First-principles data

Calculations on a Cl atom (bonded to Hf, and to Ti of the surface; one of 2 alike) of intact adsorbed HfCp2Cl2 on pristine TiN(100) (at a coverage of 0.86/nm²) with r²SCAN+rVV10 yield a length of the Cl–Hf bond of 2.48 Å, a Cl–Ti bond length to the surface of 2.68 Å and a vertical position with respect to the top non-H surface atom prior to adsorption of 2.6 Å.